Computed values

compound; space group; system; functional; remark; result
Al4P2AsSb; Pmm2; at 1 GPa; DFT (r2SCAN); -; "lattice constant a 4.009 Å; lattice constant b 8.030 Å; lattice constant c 5.666 Å; density 3.337 g/cm³; mean distance to the nearest neighbour 2.426 Å; shortest distance from As to its first shell of neighbours 2.427 Å"
Al2SSe2; #9; -; r²SCAN+D3(BJ); -; volume 23.7 Å³ per atom
Sc4PdAg; Cmmm; -; MACE-MPA-0 (machine-learned potential); without LO-TO splitting; highest zone-center phonon frequency 175 cm⁻¹
AgHg2InSe2S2; #8; -; optB88-vdW; -; formation energy -0.28 eV per atom
VAl; #51; -; PET-MAD-S 1.6 (machine-learned potential); -; formation energy -0.25 eV per atom
ScZnIn2; #123; -; DFT (PBEsol); -; "resistivity times mean free path, ρλ (mean over directions) 15.07 10⁻¹⁶ Ω m²; resistivity times mean free path, ρλ (in the basal plane) 15.34 10⁻¹⁶ Ω m²; resistivity times mean free path, ρλ (along c) 14.57 10⁻¹⁶ Ω m²; Poisson's ratio (Hill average) 0.242; longitudinal speed of sound in a polycrystal 4.419 km/s; transverse speed of sound in a polycrystal 2.579 km/s"
La2Al2Se3S; #6; -; AM05; doubtful: the cell and its end members may not have kept one structure; energy of mixing from LaAlSe2 and LaAlS2 in the Pmn21 structure 7.875 meV/atom
NaZn2GaO4; #121; -; WC; -; formation energy -1.71 eV per atom